Calculated properties

Calculations on the point defect Fe_i in orthorhombic tantalum(V) nitride with r²SCAN with HSE06 band edges (remark: a lower state may be missing; less sure for a partly filled d or f shell; a charge may not be stable) yield an ε(4+/3+) − E_v of 0.62 eV, an E_c − ε(4+/3+) of 1.65 eV, an ε(3+/2+) − E_v of 0.75 eV and an E_c − ε(3+/2+) of 1.52 eV. With r2SCAN meta-GGA, we obtain for the point defect Rh_Ti in TiB2 (titanium diboride) [P6/mmm] (remark: not checked against measurements; may not be converged with the cell's size) a Rh impurity formation energy, referenced to bulk Rh and bulk Ti of 4.67 eV. With rev-vdW-DF2, we obtain for CH2N(ads) on Ti5Si3(0001) with Si/Ti termination (remark: this method missed its lab check; the program warned about an electronic state) a formation energy w.r.t. CH4(g) + NH3(g) + H2(g) of -0.66 eV. With r2SCAN meta-GGA, we obtain for an O atom (bonded to 3 Ga; 3.81 Å from the defect) at interstitial H (charge -1; as H on metal; nearest metals Ga at 1.5 Å, Ga at 2.5 Å, Ga at 2.8 Å, Ga at 3.0 Å and Ga at 3.2 Å) in am-Ga2O3 (remark: not checked against measurements; a learned potential made the glass; usually not the lowest form at this charge; includes a lasting rearrangement of the glass; without the cell's charged background, about 0.2 eV higher per unit of positive charge; with the core hole its sign may differ) an O 1s binding energy shift in the initial-state approximation, relative to the O mean in the pristine film of -0.24 eV and an initial-state oxygen 1s core-electron binding energy minus that of the same atom without the defect of -0.03 eV. With optB86b-vdW on r²SCAN geometries, we obtain for interstitial Be in MoC [P-6m2] (remark: not checked against measurements) a dissolution energy of Be, referenced to bulk Be of 0.42 eV. Calculations on the N_O-Li_i complex in wurtzite zinc(II) oxide (charge +1, spin 1/2, about Cs symmetry, nucleus: Zn with 3 O at 1.93 to 1.94 Å and 1 N at 2.18 Å, 2.18 Å from the atom with the most spin) with HSE06 hybrid DFT yield a ⁶⁷Zn electric quadrupole coupling e²qQ/h of 35.2 MHz, a η_Q of 0.09, a ∫(ρ↑ − ρ↓) dV over the atom's Voronoi cell of 0.064 electrons, a spin-up minus spin-down s occupation in the atom's PAW sphere of -0.002 electrons, a site-projected net spin of p character (PAW sphere) of 0.027 electrons and a d-orbital spin population in the atom's PAW sphere of 0.031 electrons. Calculations on F on O's site next to Zn on Al's site in α-Al2O3 [R-3c] (in its lowest form at each charge) with HSE06 hybrid DFT (remark: the supercell may bias an open shell's anisotropy; not checked against measurements) yield a lowest principal value of the force dipole tensor at defect charge q = +1, Fermi level at the top of the valence band (positive when it dilates the crystal) of 7.2 eV, a middle eigenvalue of the elastic dipole tensor, charge state +1, E_F at the valence band maximum (positive for lattice expansion) of 11.6 eV and a largest principal value of the elastic dipole tensor in charge state +1 with the Fermi level at the VBM (positive for lattice expansion) of 15.5 eV. Calculations on the gas-phase protolysis Sn(CH3)2(NH2)2 + NH3 → Sn(CH3)(NH2)3 + CH4 with ωB97X-D3(BJ) yield a d(Sn-C) for the reacting bond of reactant 1 of 2.12 angstrom, a Sn–C Mayer bond order in the first reactant (reacting bond) of 1.06, a Sn partial charge in the first reactant (Hirshfeld scheme) of 0.60 e, a H–N interatomic distance for the bond undergoing reaction in the second reactant of 1.01 angstrom and a H–N Mayer bond order in the second reactant (reacting bond) of 1.00. Calculations on O_i near the a-Al2O3/bixbyite In2O3(001) interface (2.7 Å into amorphous Al2O3 from interface 2, bonded to 1 Al + 1 In + 1 O at charge +2 and to 2 Al + 2 In at charge -2) with TASK (remark: one site in one model; shallow levels aren't counted; includes a wider rearrangement of the stack; the defect moves or rebonds away from this site; its depth differs with its charge) yield a stable charge state with the Fermi level at the valence band maximum of bixbyite In2O3 of 2 e and an energetically favoured charge state with the Fermi level at the CB edge of bixbyite-phase In2O3 of -2 e. With RPBE ΔSCF on r²SCAN+rVV10 geometries, we obtain for a surface W atom (bonded to 10 W, and to 2 C of the adsorbate; 0.1 Å below the adsorbate-free surface's top heavy atom) beside intact adsorbed hexafluorobutadiene on W(110) (clean surface) (surface coverage 0.88 nm⁻²) (remark: its lab check passed, but had no case like this; at best metastable, as a reacted form is lower) a W 4f7/2 core-level binding energy relative to E_F (calibrated against one experimental peak) of 30.80 eV and a W 4f7/2 BE shift from the substrate signal of -0.59 eV. With HSE06 hybrid DFT, we obtain for an O vacancy with added 2 F near the interface of orthorhombic HfO2(100) on amorphous SiO2 (0.7 Å into the orthorhombic HfO2 from interface 1) (remark: one site in one model; a lower state of another sort isn't counted; includes a wider rearrangement of the stack; not checked against measurements) an E_bind(2 F) referenced to free atoms, positive for binding, q = +2 for both initial and final states of 5.99 eV, a binding energy (positive if bound) relative to 2 free F atoms (Fermi level at the VBM of orthorhombic HfO2) of 5.99 eV and a binding energy (positive if bound) relative to 2 free F atoms (Fermi level at mid-gap of orthorhombic HfO2) of 8.56 eV. With ωB97X-D3(BJ), we obtain for the product complex of the gas-phase abstraction TiCpCl3 + GeH3 → TiCpCl2 + GeH3Cl (S = 1/2) an entropy minus the summed entropies of the isolated reactants, all at 1 bar and 298 K of -153.8 J/(mol K), a Hirshfeld fragment charge (first reactant) of -0.25 e and a spin density summed over the first reactant's atoms of 0.99. With r²SCAN on HSE06 geometries, we obtain for the In_Ga-V_N complex in wurtzite gallium(III) nitride [P63mc] (charge 0, spin 1/2, about Cs symmetry, nucleus: N with 4 Ga at 1.93 to 1.96 Å, 3.85 Å from the atom with the most spin, mean of 2 alike) (remark: in a test radical the isotropic part was over 25% off the all-electron value) a ¹⁴N isotropic hyperfine coupling constant of 13.6 MHz and a ¹⁴N anisotropic hyperfine constant b (A∥ = a + 2b) of 1.00 MHz. With B3LYP-D4/C-PCM, we obtain for the third intermediate in the aqueous cleavage of the Si-N bond of Si(NHSiH3)F2-NHSiH3 (a cluster model of silicon nitride) by HF2⁻ with NH4⁺ (3 further explicit waters, etchant at 1 mol/L, its parts already together, associative path; at this point: adduct) a r(Si–N_leaving) of 1.808 angstrom. Calculations on (Sr, Ge)-codoped w-AlN with Sr on 25% and Ge on 25% of cation sites (zero stress, one Al24Sr12Ge12N48 special quasirandom structure (SQS), single-domain) with HSE06 hybrid DFT (remark: not checked against measurements) yield an e33 piezoelectric coefficient of 0.65 C/m², an e31 piezoelectric coefficient of -0.35 C/m², an e15 piezoelectric coefficient of -0.23 C/m² and an effective thin-film piezoelectric coefficient e31,f of -0.57 C/m². Calculations on the gas-phase dissociative electron attachment e⁻ + Pt(vtms)(CO)2 → Pt(vtms)(CO)⁻ + CO (vtms: vinyltrimethylsilane) with B2GP-PLYP-D3(BJ)//ωB97X-D3(BJ) (remark: not checked against measurements) yield a 0 K thermochemical limit for the reaction of 0.50 eV. With RPBE//rev-vdW-DF2, we obtain for the reaction Si2Cl6* → SiCl2SiCl3* + Cl* on Si-terminated Mo3Si(110) precovered with 3.0 CO per nm² (1.35 nm² cell) (remark: any barrier to entering the layer is left out; DFT didn't follow the whole path) a transition-state energy referenced to the vapor-phase reactant of 1.20 eV. Calculations on a loss peak (mostly the Si-H stretch of SiH bonded to Ge and two Si) in the infrared difference spectrum (after less before, reacting groups only, field normal to the surface, 20 cm-1 line width) of the step Si2H6(g) → Si2H5* + H* (at two bonded surface atoms (bare Si and bare Ge)) on Si(110) covered with hydrogen except at the reacting site (cell covering 1.3 square nanometres) with r²SCAN+rVV10 (remark: not checked against measurements; the product may have lower forms) yield an I_IR lost per cell (one line of equal height) of 9.2 km/mol. With HSE06 on r²SCAN geometries, we obtain for an O atom (bonded to 1 In and 2 Ga; 3.33 Å from the defect) at an O vacancy with one H 2.1 Å away (charge -1; as H on metal; the missing O was bonded to 3 Ga; the metals nearest to the vacant site are Ga at 1.7 Å, In at 1.7 Å, Ga at 2.7 Å, Ga at 3.3 Å and Ga at 3.4 Å) in amorphous InGaO_x (In/Ga = 1/1) (remark: such values missed their lab check; a learned potential made the glass; metals trap two of the electrons, and in HSE06 such forms are almost never as stable as charge +1; includes a lasting rearrangement of the glass) a ¹⁷O quadrupole coupling constant (C_Q) of 3.72 MHz. Calculations on the point defect Co_i in cubic yttria with r2SCAN meta-GGA yield a Co–O nearest-neighbour bond length for charge +4 of 1.95 angstrom, a Co–O nearest-neighbour bond length for charge +3 of 2.01 angstrom, a Co–O nearest-neighbour bond length for charge +2 of 1.92 angstrom, a Co–O nearest-neighbour bond length for charge +1 of 2.23 angstrom, a Co–O nearest-neighbour bond length for charge -1 of 1.84 angstrom and a Co–O nearest-neighbour bond length for charge -2 of 1.84 angstrom. Calculations on an O atom (neighbours Ga at 1.83 Å (which has 4 O), Zn at 1.93 Å (4 O), Zn at 1.94 Å (4 O)) in amorphous GaZnO_x (Ga/Zn = 1/5) (defect-free quenched configuration #2, spectral broadening 1 eV, measured ZnO peak used as the energy calibration standard) with LAK with a full core hole on r²SCAN geometries (remark: not checked against measurements; a learned potential made the glass) yield an O K-edge XANES peak height (absolute cross section, peak 1 of 3) of 1.03 Mb, an oxygen K-edge photoabsorption cross section at peak 2 of 3 of 0.51 Mb and an O K-edge XANES peak cross-section (peak 3 of 3) of 0.52 Mb. Calculations on SiHI2 adsorbed on Co/Si-terminated CoSi(100) precovered with 3.2 Me-amd per nm² (1.56 nm² cell, Me-amd: N,N'-dimethylacetamidinate) with r²SCAN+rVV10//rev-vdW-DF2 (remark: the same calculation in rev-vdW-DF2 missed its lab check on clean surfaces; the layer has a lower arrangement that the search missed; the slab's lower magnetic state isn't used) yield a formation energy w.r.t. HI(g) + SiH4(g) + H2(g) of -2.67 eV. Calculations on a Zn atom (bonded to 4 O; 2.99 Å from the defect) at an O vacancy holding two H (charge 0; as two H on metals; the missing O was bonded to 2 In and 2 Zn; nearest metals In at 2.1 Å, Zn at 2.3 Å, In at 2.4 Å, Zn at 2.6 Å and Zn at 3.7 Å) in amorphous InGaZnO_x (In/Ga/Zn molar ratio 5/1/3) with HSE06 on r²SCAN geometries (remark: such values missed their lab check; a learned potential made the glass) yield a C_Q (e²qQ/h) of ⁶⁷Zn of -24.6 MHz. Calculations on the etch step *TaF + *F → TaF2(g) (the Ta is an adatom, and takes F from the terrace) on Ta(110) with 3.3 F per nm² on its terrace (1.23 nm² cell) with r²SCAN+rVV10 yield a Bader atomic charge of the reacting fluorine atom in the transition-state structure of -0.81 e. With transition-state theory with Eckart tunneling on PBE0-D3(BJ)//ωB97X-D3(BJ), we obtain for the gas-phase conversion of SiHCl3 to SiHBrCl2 via protonolysis by HBr with release of HCl (remark: the same calculation in ωB97M-V missed its lab check on rates) a log₁₀ of the rate coefficient in cm³ molecule⁻¹ s⁻¹ at 100 °C in the high-pressure limit of -32.5, a log₁₀ of the rate coefficient in cm³ molecule⁻¹ s⁻¹ at 200 °C in the high-pressure limit of -28.3, a log₁₀ of the rate coefficient in cm³ molecule⁻¹ s⁻¹ at 300 °C in the high-pressure limit of -25.6 and a log₁₀ of the rate coefficient in cm³ molecule⁻¹ s⁻¹ at 400 °C in the high-pressure limit of -23.6. Calculations on an O atom (bonded to O, and to Ge of the surface) of intact adsorbed O2 on pristine Si0.5Ge0.5(100) with buckled dimers in a p(2×2) arrangement (surface coverage 0.82 nm⁻²) with HSE06 ΔSCF on r²SCAN+rVV10 geometries (remark: one random arrangement of the alloy; at best metastable, as a reacted form is lower; less sure, as electrons probably drifted into a level that the hole pulls down) yield an O 1s binding energy (referenced to the vacuum level of the adsorbate-free surface, calibrated to one measured line) of 536.00 eV. Calculations on the point defect N_O in HfO2 (hafnia) [Pca21] (O site with Hf coordination number 3 and average bond distance 2.10 Å, supercell moment 0 μB for charge +3, 1 μB for charge +2) with HSE06 hybrid DFT (remark: it has rearranged away from the named sites; a lower electronic state was found; such energies were too low in their lab check) yield a vertical emission energy for radiative electron capture at charge state +3 of 0.63 eV and a vertical excitation energy from the VBM to the defect level, initial charge state +3 of 5.46 eV. With B3LYP-D4/C-PCM, we obtain for the intermediate in the aqueous oxidation of the Si-H bond of Si(SiH3)2(OH)-H (a cluster model of silicon) by ClO⁻ (3 further explicit waters, etchant at 1 mol/L, multistep oxidation; at this point: adduct) a r(Si–H_leaving) of 1.486 angstrom. Calculations on a Zn atom (bonded to 4 O; 3.77 Å from the defect) at an O vacancy with one H 3.7 Å away (charge +1; as H on metal; the missing O was bonded to 3 In and 2 Zn; the metals nearest to the vacant site are Zn at 2.2 Å, In at 2.2 Å, In at 2.3 Å, In at 2.5 Å and Zn at 2.5 Å) in amorphous InGaZnO_x (In/Ga/Zn molar ratio 2/1/3) with r2SCAN meta-GGA (remark: such values missed their lab check; a learned potential made the glass) yield a C_Q (e²qQ/h) of ⁶⁷Zn of -17.6 MHz and an asymmetry parameter η of the electric field gradient tensor of 0.41. With ωB97M(2) with measured sublimation enthalpies and rev-vdW-DF2's formation energy of the solid, we obtain for the reaction Ni(CH2CHCH2)Cp(g) + 3/2 Si2H6(g) → NiSi2(s) + CpH(g) + SiH3CH2CHCH2(g) + 5/2 H2(g) (remark: the same calculation in ωB97M-V missed its lab check) a 298 K reaction enthalpy of -1.12 eV. With binary-encounter-Bethe (BEB) theory on G0W0 levels//ωB97X-D3(BJ), we obtain for gaseous InF3(PMe3) (name: trifluoro(trimethylphosphine)indium) (remark: this method missed its lab check) a peak value of the total electron ionisation cross-section Q_ion of 19.5 Å². Calculations on the reaction Ni(Me-amd)2* → Ni(CH3NC(CH3)NCH2)(Me-amd)* + H* on Al/Ni-terminated NiAl(110) precovered with 21.9 Ni per nm² (1.64 nm² cell, Me-amd: N,N'-dimethylacetamidinate) with rev-vdW-DF2 (remark: this method missed its lab check on clean surfaces' barriers; the program warned about an electronic state; the clean surface was searched harder than the layer; it binds differently on the clean surface) yield a transition-state destabilization relative to the clean surface, both energies referenced to the gas (positive = less stable) of -1.04 eV.